Calculated properties

Crystal	Symmetry	Case	Method	Remark	Calculated max. energy gap near EF [eV]	Calculated HOMO-LUMO gap [eV]	experimental value
In2TeSe	P1	neutral Te vacancy (site 1 of 4), 32-atom cell	r2SCAN+rVV10	doubtful: it relaxed to a cell whose proportions differ from the given one's by over 8%	0.945	0.945	-
rock-salt aluminum nitride	-	carbon replacing nitrogen, 6.25% C-doped	DFT-PBEsol	-	4.091	0.000	undoped AlN (2H, P63mc): band gap = 6.2 eV (direct)